First-principles data

orthorhombic BaVF5 in P212121, no. 19 / r2SCAN+U / cell volume per atom 14.3 Å³ per atom
AgAuH2F8 in C2/m / r2SCAN+rVV10 / energy above the convex hull 53 meV per atom / energy of cohesion 2.87 eV/atom / density ρ 5.17 g/cc / energy of formation including the spin-orbit interaction -1.332 eV/atom
cubic Zr4Co7Ge6 in Im-3m, no. 229 / r2SCAN (remark: metallic, and in good metals electrons carry most of the heat) / K/G 1.54 / longitudinal speed of sound 6.06 km s⁻¹ / speed of sound (transverse waves) 3.57 km s⁻¹ / mean acoustic wave velocity 3.96 km s⁻¹ / T_Debye 486 K / κL,min 1.3 W m-1 K-1
orthorhombic Y2PtGe6 in Cmce, no. 64 / r2SCAN / N(EF) with SOC 0.18 per eV per atom
rhombohedral Cs2Rb2BeSb2 in R-3m, no. 166 / r2SCAN+rVV10 shifted to the HSE06 gap / static index of refraction (electronic only) 2.27 / high-frequency dielectric constant 5.17 / refractive index at 589 nm 2.83 / long-wavelength Δn 0.373 / birefringence (λ = 589 nm) 0.910 / absorption threshold for vertical transitions at α = 1 μm⁻¹ 2.10 eV
orthorhombic NbCuZnAl in Pmmm, no. 47 / r2SCAN / formation energy -0.24 eV/atom
monoclinic Fe2Ni3 in C2/m, no. 12 / r2SCAN / dNN(Fe–Ni) 2.45 Å
Cs3Pr2SmSe6 in C2/m / r2SCAN+rVV10 / dNN(Sm–Se) 2.95 Å / dNN(Pr–Se) 3.00 Å / dNN(Cs–Se) 3.58 Å